First-principles data

crystal, functional, remark, "formation energy (against HF(g), PH3(g) and H2(g)) [eV]"
"PF2 adsorbate on RuAl(100), Al-terminated", optB88-vdW//rev-vdW-DF2, "the same calculation in rev-vdW-DF2 missed its lab check; some starts fell apart, so it may be short-lived", -1.74